Computed values

| compound | system | functional | remark | surface energy γ relative to the bulk crystal and gas-phase H₂ [J/m2] |
|---|---|---|---|---|
| (110) β-SiC surface | H-terminated 7.7 Å slab | PET-OMAD-S+D3(BJ) (machine-learned potential) | - | 0.295 |
| (101̄0) wurtzite Si₀.₅Ge₀.₅ surface | H-terminated 16.9 Å slab | PBE | doubtful: it includes the strain energy of another functional's geometry | 0.224 |
| (311) diamond-cubic Ge surface | H-terminated 7.0 Å slab | PBE | - | 0.515 |